DFT results

Q: What does HSE06 give for substitutional C on the O site paired with substitutional Ti on the Hf site in monoclinic HfO$_{2}$ in P2$_{1}$/c (charge -1, spin 1/2, on the O site with 4 Hf at a mean 2.20 Å, about C1 symmetry, nucleus: O with 3 Hf at 2.11 to 2.18 Å and 1 Ti at 2.31 Å, 2.55 Å from the atom with the most spin) (remark: this charge is never the stable one)?
A: The isotropic hyperfine interaction with the oxygen-17 nucleus is -28.3 MHz, the uniaxial hyperfine constant b of the oxygen-17 nucleus (A∥ = a + 2b) is -10.2 MHz, the ¹⁷O quadrupole coupling constant is -1.22 MHz, the electric field gradient asymmetry parameter is 0.33, the Voronoi spin population of the atom is 0.063 electrons and the N$_{s}$↑ − N$_{s}$↓ in the atom's PAW sphere is 0.004 electrons.

Q: What does r²SCAN on HSE06 geometries give for substitutional Ir on the Al site in sapphire (Al$_{2}$O$_{3}$) (charge +2, spin 1, about C1 symmetry, nucleus: O with 3 Al at 1.93 to 2.11 Å and 1 Ir at 1.94 Å, 1.94 Å from the atom with the most spin) (remark: in a test radical the isotropic part was over 25% off the all-electron value)?
A: The isotropic hyperfine interaction with the oxygen-17 nucleus is -7.00 MHz and the uniaxial hyperfine constant b of the oxygen-17 nucleus (A∥ = a + 2b) is 4.69 MHz.